Computed values

We ran revPBE+U+D4 on ZnMg2O3 in #164 ((0001) plane strained biaxially by +2%) and found that its computed E_g is 2.56 eV.
When fluorite-type CoSi2 ((001) plane strained biaxially by -0.8%) is calculated with GGA-PBEsol, the computed E_g is 0.00 eV.